Calculated properties

CsKCdSn (Amm2), neutral Cs interstitial, 32-atom cell, from the pure elements by r2SCAN+D3(BJ)+SOC → formation energy 0.6 eV